Simulation summary

crystal  method  relative energy (starting structure = 0) [eV]
HfO2: monoclinic HfO2 with 2 N added and 1 O removed, in charge state −2, structure ab4dc7  Ours   (PBEsol)  0.11
Ge: germanium with 2 C and 1 P added, and 4 Ge removed, in charge state +1, structure 1a4364  Ours   (PBEsol)  0.21
Si: silicon with 1 Ge and 1 P added, and 3 Si removed, in charge state −2, structure d3fbdd  Ours   (PBEsol)  -0.72
SiO2: α-quartz with 1 B, 1 Na and 1 H added, and 1 O removed, in charge state +2, structure 65530c  Ours   (PBEsol)  0.35
Al2O3: α-Al2O3 with 1 C, 1 N and 1 H added, and 1 Al removed, in charge state −1, structure b314bb  Ours   (PBEsol)  -0.44
Ru: the Ru(0001) surface with 1 B and 2 C added, structure e03b56  Ours   (PBEsol)  -0.18
WSe2: monolayer WSe2 with 3 Si added and 2 Se removed, structure 0c0fde  Ours   (PBEsol)  -2.08
SiC: 4H-SiC with 2 N and 1 O added, and 1 C and 1 Si removed, in charge state −1, structure 7f45be  Ours   (PBEsol)  -3.38
GaAs: GaAs with 1 B and 2 H added, and 1 Ga removed, in charge state −2, structure 3e314a  Ours   (PBEsol)  -0.26
MgO: MgO with 2 B, 1 C and 2 O added, and 2 Mg removed, structure 73b293  Ours   (PBEsol)  -11.98
GaN: GaN with 3 Be and 2 H added, and 3 Ga removed, in charge state −1, structure 224da2  r²SCAN  -0.48
AlN: AlN with 1 C, 2 Sc and 1 H added, and 2 Al and 1 N removed, in charge state +1, structure 21eed2  r²SCAN  -0.18
ZrO2: monoclinic ZrO2 with 1 C and 2 Si added, and 2 Zr removed, structure 25587a  Ours   (PBEsol)  -1.03
MoSe2: monolayer MoSe2 with 1 C, 1 O and 1 H added, and 1 Se removed, structure 984b84  Ours   (PBEsol)  0.68
In2O3: In2O3 with 1 Ga, 1 O and 1 H added, and 1 In removed, in charge state +1, structure fe0f39  Ours   (PBEsol)  -0.56
(111) surface of copper after addition of 2 Si and 2 H (geometry 465629)  Ours   (PBEsol)  -0.51
InSe: monolayer InSe with 2 O and 1 H added, and 1 In and 1 Se removed, structure ebeb1c  Ours   (PBEsol)  -0.30